* hydroxylated rutile-SnO2(110) carrying 4.7 terminal OH nm⁻² and 4.7 bridging OH nm⁻², reaction O-H* + SnEt4 → O-SnEt3* + C2H6 (first ligand exchange), 1.29 nm² cell: r²SCAN+rVV10 (remark: other bonds change too; sensitive to the slab's thickness) Sn-O bond length of the newly formed bond in the product 2.09 Å